Computed values

When interstitial H near the interface of SiO2 on the polar faces of 4H-SiC (1.6 Å into the amorphous SiO2 from interface 1, the Si face, (0001), of 4H-SiC against SiO2, bonded to 1 O at charge +1, bonded to 1 Si at charge -1) is calculated with TASK (remark: one site in one model; a metastable level in HSE06; the H stays a proton, with its electrons on the stack's own atoms; its depth differs with its charge; the same calculation in HSE06 missed its lab check), the thermodynamic transition level ε(0/-1) relative to the 4H-SiC valence band maximum is 1.00 eV. When a missing O atom near the interface of Al2O3 with 4H-SiC(0001) (2.9 Å deep in a-Al2O3 on Si-face 4H-SiC (0001), interface 1, 3 Al neighbours) is calculated with TASK (remark: one site in one model; a metastable level in HSE06; the same calculation in HSE06 missed its lab check), the thermodynamic transition level ε(+1/0) relative to the 4H-SiC valence band maximum is 0.55 eV.